Calculated properties

When an Al-vacancy complex in diamond-cubic germanium (in its lowest form at each charge) is calculated with r2SCAN meta-GGA, the transition level ε(2−/3−) measured from the VBM is 0.27 eV, the pressure coefficient of ε(-2/-3) − E_V is 11 meV/GPa and the pressure coefficient of the (-2/-3) transition level relative to the conduction band, as depth below the CBM is 36 meV/GPa.
We ran G0W0 from r2SCAN + r2SCAN relaxation energies on a Ni interstitial defect in Si2CN4 (silicon carbodiimide nitride) [No. 41] (remark: a lower state may be missing; less sure for a partly filled d or f shell; a charge may not be stable; an unsure finite-size correction; the carriers may be the host's own; the host's gap may be too narrow; not converged with the cell's size; not checked against measurements) and found that its transition level ε(2−/3−) measured from the VBM is 6.54 eV.
When substitutional Al on the Si site paired with substitutional Al on the Si site in 4H-silicon carbide [No. 186] (on the quasi-cubic site of Si and the quasi-cubic site of Si, net spin 2 μB at charge 0 and 1 μB at charge -1, in a metastable form at charge -1) is calculated with DD-r2SCAN (remark: the spin is unsure), the transition level ε(0/−) measured from the VBM is 0.25 eV and the transition level ε(0/−) measured down from the CBM is 3.25 eV.
When substitutional Fe on the Zr site in ordered Hf0.5Zr0.5O2 [No. 2] (an ordered alloy) is calculated with DD-RSH-CAM (remark: not converged with the cell's size; less sure for a partly filled d or f shell; a charge may not be stable; the carriers may be the host's own; this method missed its lab check), the transition level ε(2−/3−) measured from the VBM is 6.45 eV and the transition level ε(2−/3−) measured down from the CBM is 0.08 eV.
We ran HSE06 hybrid DFT on C on O's site next to Sn on Hf's site in monoclinic HfO2 [P21/c] (on the O site with 3 Hf neighbours at a mean 2.08 Å, net spin 1 μB at charge +1 and 2 μB at charge 0) (remark: one charge is never the lowest (negative U); the spin is unsure) and found that its transition level ε(+/0) measured from the VBM is 3.13 eV and its transition level ε(+/0) measured down from the CBM is 2.59 eV.
When a Bi substitutional paired with a Si interstitial in silicon-I (net spin 0 μB at charge +1 and 1 μB at charge 0, in a metastable form at charge 0) is calculated with DD-r2SCAN, the transition level ε(+/0) measured from the VBM is 0.90 eV and the transition level ε(+/0) measured down from the CBM is 0.24 eV.